{"formula": "Bi2SSeTe", "sg": "R3m", "xc": "r2SCAN", "remark": "doubtful: it includes the strain energy of another functional's geometry", "formation energy from the elements [eV atom⁻¹]": -0.37}
{"formula": "ordered Hf0.25Ti0.75O2", "sg": "C222, #21", "xc": "MACE-MPA-0 (machine-learned potential)", "formation energy from the elements [eV atom⁻¹]": -3.33}